crystal & symmetry & functional & result \\
\hline
BaPd₅In₂ & Immm, No. 71 & r²SCAN & average QTAIM charge of Ba 1.28 e; average QTAIM charge of Pd -0.47 e; average QTAIM charge of In 0.53 e \\
Ti₂VZnC & P4/mmm, No. 123 & r²SCAN & average QTAIM charge of Ti 1.37 e; average QTAIM charge of V 0.88 e; average QTAIM charge of Zn -1.30 e; average QTAIM charge of C -2.30 e \\